DFT results

According to r2SCAN+rVV10, the reaction RuCp2 → C10H9Ru* + H* (by C-H scission; RuCp2 = bis(cyclopentadienyl)ruthenium) at a full inhibitor layer of aniline (bound by aniline → C6H6N* + ½ H2; 1.9 per nm²), less one molecule per cell, on clean Ru(0001) (1.57 nm² cell) has a Bader charge of the reacting Ru atom at the transition state of 0.10 e, a Bader charge of the reacting C atom at the transition state of -0.27 e and a Bader charge of the reacting H atom at the transition state of -0.05 e.